G0W0@ωB97X-D3(BJ)//ωB97X-D3(BJ) gives gaseous YF3 (name: yttrium trifluoride) (remark: not checked against measurements) an ionisation energy of occupied level 1, counted from the highest, degenerate levels grouped of 13.8 eV, an ionisation energy of occupied level 2, counted from the highest, degenerate levels grouped of 14.3 eV, an ionisation energy of occupied level 3, counted from the highest, degenerate levels grouped of 14.7 eV, an ionisation energy of occupied level 4, counted from the highest, degenerate levels grouped of 32.1 eV, an ionisation energy of occupied level 5, counted from the highest, degenerate levels grouped of 34.2 eV and an ionisation energy of occupied level 6, counted from the highest, degenerate levels grouped of 35.1 eV.
HSE06+D3(BJ)//r²SCAN+rVV10 gives a single Ru adatom on monolayer WS2 under 1.5% of biaxial tension (remark: the same calculation in r2SCAN+rVV10 missed its lab check on metal adatoms) an E_ads (vs. isolated atom, negative = bound) of -2.510 eV.
CCSD(T)//ωB97X-D3(BJ) predicts that the gas-phase ligand-exchange reaction Ga(C2H5)3 + SiCl(CH3)3 → Ga(C2H5)2Cl + Si(CH2CH3)(CH3)3 (remark: not checked against measurements) has a molar reaction enthalpy Δ_rH at T = 298 K of -40.9 kJ mol⁻¹.
RPBE//r²SCAN+rVV10 gives the reaction Al* + 3 F* + Hacnac(g) → Al vacancy + AlF2(acnac)(g) + HF(g) (acnac = 4-iminopent-2-en-2-olate) at a top Al atom (originally bonded to 3 F and 3 O) on surface-fluorinated α-Al2O3(0001), 10.2 F nm⁻² (rebuilt surface, 1.37 nm² simulation cell) (remark: r2SCAN+rVV10 missed its lab check on which materials etch; the surface has many rebuilt forms, and lower ones may exist) a net reaction energy per atom removed of 1.99 eV.